bare Co(0001), surface Co atom (bonded to 9 Co, and to F of the adsorbate; 0.1 Å above the adsorbate-free surface's top heavy atom; one of 3 alike) beside reacted CF2 (split into CF (on Co) and F (on Co)), coverage 1.19 per nm² | r²SCAN ΔSCF on r²SCAN+rVV10 geometries (remark: its lab check passed, but had no case like this; its calibration, in a metal, may not carry over; other products may be lower; about the mean of a spin-split line) | BE(Co 2p3/2) relative to the Fermi edge with single-line experimental calibration 778.36 eV